## LiCoS2 (space group P-3m1)
DFT-r2SCAN results
minimum cobalt–sulfur bond distance d_min: 2.28 Å
minimum lithium–sulfur bond distance d_min: 2.58 Å

## Mn3AsO8H4 (space group Pnma, No. 62)
r2SCAN+U results
density of states effective mass for electrons: 17 m₀
conduction band effective density of states Nc at 300 K: 1.8e+21 cm^-3
CB1–CB2 separation within the CBM spin channel: 0.00 eV
mh*: 30 m₀
mh* (DOS): 14 m₀
effective density of states in the valence band at 300 K: 1.3e+21 cm^-3